Calculated properties

At the DFT-HSE06 level, a C vacancy near the interface of nitrided SiO2 on the polar faces of 4H-SiC (0.8 Å into the 4H-SiC from interface 2, the C face, (000-1), of 4H-SiC against nitrided SiO2, at a site bonded to 1 O + 3 Si) (remark: one site in one model; a metastable level; this method missed its lab check) shows a vertical level above valence band of 4H-SiC (charge +1 to 0) of 1.79 eV, a relaxation energy after the vertical transition (charge +1 to 0) of 1.04 eV, a vertical level above valence band of 4H-SiC (charge 0 to +1) of -0.04 eV, a relaxation energy after the vertical transition (charge 0 to +1) of 0.79 eV and a mass-weighted displacement ΔQ between the charge states (+1/0) of 2.8 amu^½ Å.